DFT results

| crystal | space group | case | method | calculated bandgap energy [eV] |
|---|---|---|---|---|
| tetragonal CuRu₂Sc₃ | P4/mmm, no. 123 | (110) slab, film 4.5 angstroms in thickness | r²SCAN+rVV10 | 0.00 |
| tetragonal ZnNiPtHf | I4̄m2, no. 119 | (100) slab, film 7.9 angstroms in thickness | HSEsol | 0.00 |
| hexagonal CoWGe | P6̄2m, no. 189 | (101̄0) slab, film 10.4 angstroms in thickness | HSE12s | 0.00 |
| tetragonal Al₅Co₂Ta | I4/mmm, no. 139 | - | DFT-HSE06 | 0.00 |